{"formula": "Ag1 F6 Pd1", "sg": "P-1", "xc": "PBEsol", "remark": "doubtful: the average over energy may be far from the value at the Fermi level itself, and can even change the other way", "density of states within about 0.4 eV of the Fermi level [states/eV per atom]": 0.591}
{"formula": "ZnSe (zinc selenide)", "sg": "R3m", "case": "(11-20) facet, t_film = 9.9 Å", "xc": "mBEEF", "ionization energy [eV]": 6.22, "experimental value": "ZnSe (F-43m): ionisation energy 6.7 eV (approximate value)"}
{"formula": "As2 Cl9 Cs3", "sg": "P-3m1", "case": "barium substitutional on cesium (site 2 of 2), 1/6 substitution", "xc": "MS-PBEl", "net spin moment of the cell [μB]": 1, "largest spin moment on one atom [μB]": 0.417}
{"formula": "WPt3", "sg": "Pmmn", "case": "(100) surface, 9.1 Å film", "xc": "HSEsol+SOC", "calculated band gap [eV]": 0.00}
{"formula": "CuSnSbSe3", "sg": "P21/m", "case": "(010) surface, 4.0 Å film", "xc": "r²SCAN", "remark": "doubtful: it includes the strain energy of another functional's geometry", "surface energy [J/m2]": 0.17}
{"formula": "Nb1 Rh1 Sb1", "sg": "F-43m", "xc": "PBEsol", "density of states within about 0.2 eV of the Fermi level [states/eV per atom]": 1.240, "mean Fermi velocity [10⁵ m/s]": 2.194, "spin polarisation near the Fermi level [%]": 15.42, "largest spin moment on one atom [μB]": 0.405}
{"formula": "Co2 Hf3 Si4", "sg": "C2/m", "xc": "LDA", "density of states within about 0.4 eV of the Fermi level [states/eV per atom]": 0.574}
{"formula": "As1 Rh1 Te1", "case": "slab model of the (001) surface, thickness ≈ 12 Å", "xc": "r²SCAN", "ionization energy [eV]": 4.91}
{"formula": "Cd1 Pb4 Te5", "sg": "C2/m", "case": "tin substitutional on lead (site 2 of 2), 1/12 substitution", "xc": "rev-vdW-DF2", "remark": "doubtful: it includes the strain energy of another functional's geometry", "substitution energy [eV]": 0.30}
{"formula": "Hf2 S3 Se1", "sg": "P2_1/m", "case": "2D form, 3-layer", "xc": "HSE06+D3", "cleavage energy [J/m2]": 0.25}
{"formula": "Ag3 Ca4 Co2 Cu1 O4 S4", "sg": "C222", "xc": "PBEsol", "energy of formation [eV/atom]": -1.34}
{"formula": "A15 trivanadium silicide", "case": "magnesium substitutional on silicon, 1/8 substitution", "xc": "PBEsol", "density of states within about 0.4 eV of the Fermi level [states/eV per atom]": 1.245}
{"formula": "LiFeTi2O6", "sg": "R3", "xc": "MACE-MPA-0 (machine-learned potential)", "remark": "not the ground state", "shear modulus (Hill average) [GPa]": 61.49, "Young's modulus (Hill average) [GPa]": 160.2, "elastic constant C11 [GPa]": 246.9, "elastic constant C12 [GPa]": 106.2, "elastic constant C13 [GPa]": 69.06, "elastic constant C33 [GPa]": 236.1}
{"formula": "Ag2AlGaS4", "sg": "I-4", "xc": "r2SCAN+D3(BJ)", "calculated band gap [eV]": 2.03}
{"formula": "Fe3 Ni7 Pt2", "sg": "P4/mmm", "case": "neutral nickel vacancy (next to 4 Fe, 6 Ni and 2 Pt), cell size N_atoms = 48", "xc": "r²SCAN", "density of states within about 0.4 eV of the Fermi level [states/eV per atom]": 0.588, "spin polarisation near the Fermi level [%]": -56.28, "net spin moment of the cell [μB]": 62.52, "largest spin moment on one atom [μB]": 3.371}
{"formula": "Ag2 Au1 Pt1", "sg": "Pmm2", "xc": "r²SCAN", "lattice constant a [Å]": 2.835, "lattice constant b [Å]": 4.084, "lattice constant c [Å]": 5.769}
{"formula": "Cd1 I6 Sn2", "sg": "C2/m", "xc": "HSE06+D3", "calculated smallest direct gap [eV]": 2.743}
{"formula": "Cd1 O3 Sb1", "sg": "R3", "case": "neutral antimony vacancy (site 1 of 2), 30 atoms per supercell, pure elements as reference", "xc": "PBEsol", "defect formation energy [eV]": 2.25}
{"formula": "Ga5AlN4P2", "sg": "P3", "case": "neutral P vacancy (next to 1 Al and 3 Ga), 36-atom cell, from the pure elements", "xc": "LDA", "remark": "doubtful: it includes the strain energy of another functional's geometry", "defect formation energy [eV]": 2.67}
{"formula": "Cd3 Ga2 Ge1 O8", "sg": "Cm", "case": "neutral oxygen vacancy (site 2 of 8), cell size N_atoms = 28", "xc": "HSE06", "calculated widest gap near the Fermi level [eV]": 1.330, "calculated gap between filled and empty levels [eV]": 1.330}
{"formula": "Li2CdSiS4", "sg": "I-4", "case": "(100) surface, 5.6 Å film", "xc": "HSE06", "mean distance to the nearest neighbour [Å]": 2.218, "distance between the film's outermost nuclei [Å]": 4.031, "shortest distance between two atoms [Å]": 2.087}
{"formula": "BaBOF3", "sg": "P21/c", "case": "Si substituting for B, 1 in 8", "xc": "DD-RSH-CAM", "remark": "doubtful", "calculated widest gap near the Fermi level [eV]": 5.197}
{"formula": "Ta4Nb3", "sg": "R-3m", "case": "(0001) surface, 19.8 Å film", "xc": "r2SCAN+SOC", "surface energy [J/m2]": 2.88}
{"formula": "Ba6Se4S", "sg": "C2/m", "xc": "PET-OMAD-S (machine-learned potential)", "shear modulus (Hill average) [GPa]": 19.94, "Young's modulus (Hill average) [GPa]": 49.98, "highest zone-centre vibration of the computed cell [cm⁻¹]": 179.1, "energy of mixing from Ba6S5 and Ba6Se5 in the C2/m structure [meV/atom]": 2.354, "Poisson's ratio (Hill average)": 0.253, "longitudinal speed of sound in a polycrystal [km/s]": 3.560}
{"formula": "Ti1 W4", "sg": "I4/m", "case": "(1 1 0) facet, t_film = 10.0 Å", "xc": "r²SCAN", "work function [eV]": 4.06}
{"formula": "Mg2Pd5Al", "sg": "Pbam", "case": "(100) surface, 5.4 Å film", "xc": "r2SCAN+SOC", "density of states within about 0.2 eV of the Fermi level [states/eV per atom]": 0.357}
{"formula": "Hf2 Mg2 Zr1", "sg": "I4/mmm", "case": "neutral magnesium vacancy, cell size N_atoms = 25", "xc": "r2SCAN+SOC", "density of states within about 0.4 eV of the Fermi level [states/eV per atom]": 0.735}
{"formula": "Au1 Ba1 Sb1 Te3", "sg": "P2_1/m", "case": "arsenic substitutional on tellurium (next to 1 Au and 2 Sb), 1/12 substitution", "xc": "mBEEF", "substitution energy [eV]": 0.39}
{"formula": "YSc2Pd4In", "sg": "R-3m", "case": "Gd substituting for Y, 1 in 4", "xc": "PBEsol", "substitution energy [eV]": 0.17}
{"formula": "MoAs2 (molybdenum diarsenide)", "sg": "C2/m", "case": "(1 1 0) facet, t_film = 12.1 Å", "xc": "r²SCAN", "mean distance to the nearest neighbour [Å]": 2.533, "distance between the film's outermost nuclei [Å]": 11.40, "shortest distance between two atoms [Å]": 2.434}
{"formula": "BaSn4Sb2", "sg": "R-3m", "case": "neutral Sn vacancy (4-fold site), 28-atom cell", "xc": "PBEsol", "remark": "doubtful", "density of states within about 0.4 eV of the Fermi level [states/eV per atom]": 0.418}
{"formula": "Cu2 Pt1", "sg": "P-3m1", "case": "(10-10) facet, t_film = 11.6 Å", "xc": "HSE06", "remark": "doubtful: it includes the strain energy of another functional's geometry", "surface energy [J/m2]": 1.80}